B-doped Ge (Fd-3m, 3.12 at.% substitutional B, 1.4×10²¹ cm⁻³), neutral dopants in a periodic supercell, undoped r2SCAN lattice parameters, without SOC, CBM taken at L by LAK on r2SCAN geometries (remark: not checked against measurements) → hole Fermi energy measured down from the top of the valence band 0.475 eV, depth of E$_F$ below the CB edge 1.162 eV
bulk InP (F-43m) in which 3.12% of the phosphorus sites are occupied by carbon (impurity density 6.1×10²⁰ cm⁻³), periodic impurity array (q = 0), undoped r2SCAN+rVV10 latt. params., w/o SOC by r²SCAN (remark: not checked against measurements) → VBM position above E$_F$ in the charged, jellium-compensated undoped cell with the same hole count 0.175 eV